First-principles data

hydroxylated monoclinic HfO2(001), with 7.6 bridging OH per nm², after adsorbing 1.9 HCl per nm² (1.05 nm² cell) was studied in r²SCAN+rVV10, where its average Bader charge on added Cl atoms coordinated to 1 Hf equals -0.74 e and its mean Cl-Hf bond length for added Cl bonded to 1 Hf equals 2.580 angstrom.